Computed values

InSc2N in Cmcm, neutral nitrogen vacancy, 32-atom supercell, referenced to the pure elements
functional: PET-OMat-S (machine-learned potential)
formation energy: 4.31 eV

In6P4AsSb in P3m1, neutral antimony antisite on the indium site (site 5 of 6), 36-atom supercell, referenced to the pure elements
functional: DFT-PBEsol
formation energy: 1.75 eV

Pb2AsI in R3m, neutral iodine vacancy, 28-atom supercell, referenced to the pure elements
functional: AM05
remark: doubtful: it includes the strain energy of another functional's geometry
formation energy: 2.36 eV

ZnSrC2N4 in P2_1/m, neutral carbon antisite on the zinc site, 32-atom supercell, referenced to the pure elements
functional: DFT-HSE06
remark: doubtful: it includes the strain energy of another functional's geometry
formation energy: 3.44 eV

Sn5Cu3Au3Pd in Cm, neutral copper vacancy (next to 1 Au, 1 Cu, 1 Pd and 5 Sn), 36-atom supercell, referenced to the pure elements
functional: DFT-PBEsol
formation energy: 0.41 eV

Nb2GaC in R3m, neutral Nb vacancy (site 1 of 2), 28-atom cell, from the pure elements
functional: MS-PBEl
remark: doubtful: it includes the strain energy of another functional's geometry
formation energy: 3.68 eV

CuPd3Y4 in Pmm2, neutral palladium self-interstitial, 32-atom supercell, referenced to the pure elements
functional: OFR2
remark: doubtful: it includes the strain energy of another functional's geometry
formation energy: -0.25 eV

ordered MoS0.5Se0.75Te0.75 in P1, neutral tellurium antisite on the sulfur site (site 2 of 2), 24-atom supercell, referenced to the pure elements
functional: DFT-HSE06
remark: doubtful: it includes the strain energy of another functional's geometry
formation energy: 1.03 eV

CrCuAl2 in P4/mmm, neutral Al-on-Cr antisite, 32-atom cell, from the pure elements
functional: DFT-r2SCAN
formation energy: 0.95 eV

Rb2NaAlH6 in Fm-3m, neutral Na vacancy, 40-atom cell, from the pure elements
functional: PET-OMat-S (machine-learned potential)
formation energy: 1.22 eV

Zn4MnZr in F-43m, neutral oxygen at an interstitial site, 24-atom supercell, referenced to the pure elements
functional: DFT-HSE06
remark: doubtful: it includes the strain energy of another functional's geometry
formation energy: -2.51 eV

Na2AgSbCl6 in R3, neutral Sb vacancy, 40-atom cell, from the pure elements
functional: DFT-PBEsol
remark: doubtful
formation energy: 3.13 eV

Bi2GaHf6 in P-62m, neutral hafnium vacancy (11-fold site), 27-atom supercell, referenced to the pure elements
functional: OFR2
remark: doubtful: it includes the strain energy of another functional's geometry
formation energy: 1.88 eV

Al5Ga2P4As3 in P1, neutral aluminum vacancy (site 5 of 5), 28-atom supercell, referenced to the pure elements
functional: DFT-r2SCAN
remark: doubtful
formation energy: 5.31 eV

ZnAg7Au3 in P3, neutral zinc antisite on the silver site (next to 9 Ag and 3 Au), 33-atom supercell, referenced to the pure elements
functional: DFT-PBEsol
formation energy: -0.30 eV

gillardite (H6Cu3NiO6Cl2), neutral oxygen self-interstitial, 36-atom supercell, referenced to the pure elements
functional: DFT-PBEsol
remark: doubtful
formation energy: 0.81 eV

Ti2HfC3 in I4/mmm, neutral carbon vacancy (next to 4 Hf and 2 Ti), 30-atom supercell, referenced to the pure elements
functional: DFT-HSE06
remark: doubtful: it includes the strain energy of another functional's geometry
formation energy: 0.72 eV

Y2Sc2O in P4/mmm, neutral Sc vacancy (14-fold site), 30-atom cell, from the pure elements
functional: TM
remark: doubtful: it includes the strain energy of another functional's geometry
formation energy: 2.97 eV

InSb5Te9 in P1, neutral antimony self-interstitial, 30-atom supercell, referenced to the pure elements
functional: PET-OMat-S+D3(BJ) (machine-learned potential)
formation energy: 1.73 eV

Cu2Yb in P6_3/mmc, neutral copper antisite on the ytterbium site, 36-atom host supercell, Yb-rich regime
functional: GAM
remark: doubtful: it includes the strain energy of another functional's geometry
formation energy: 0.06 eV

ordered In0.4Al0.6P0.4As0.6 in C2, neutral arsenic antisite on the aluminum site (site 2 of 2), 30-atom supercell, referenced to the pure elements
functional: DFT-HSE06
formation energy: 2.88 eV

Sn3In4Au4Sb in P1, neutral gold vacancy (next to 5 In and 3 Sn), 36-atom supercell, referenced to the pure elements
functional: DFT-PBEsol
formation energy: 1.00 eV

Ga2BaB2O7 in Cmcm, neutral boron vacancy, 24-atom supercell, referenced to the pure elements
functional: DFT-HSE06
remark: doubtful: it includes the strain energy of another functional's geometry
formation energy: 11.19 eV

ordered Cd0.5Zn0.5In2O4 in C2/m, neutral lithium at an interstitial site, 28-atom supercell, referenced to the pure elements
functional: r²SCAN+D4
formation energy: -0.84 eV